First-principles data

formula & case & method & remark & lower limit of log10 of the uptake rate on Ru(0001) over that on hydroxylated cristobalite (150 °C) & upper limit of log10 of the uptake rate on Ru(0001) over that on hydroxylated cristobalite (150 °C) \\
\hline
bare Ru(0001) versus α-cristobalite SiO2(101) with 4.9 single silanols per nm² & initial uptake of bis(cyclopentadienyl)ruthenium with no inhibitor, precursor at 10 Pa & transition-state theory on r²SCAN+rVV10 (no better than guessing on published processes) & this method missed its lab check on sticking probabilities; first steps on ideal surfaces, not a film's selectivity; the limits are for a further step that takes 1 s or no time; this approach missed its lab check on selectivity; uptake on Ru(0001) may be too high & 17.2 & 23.0 \\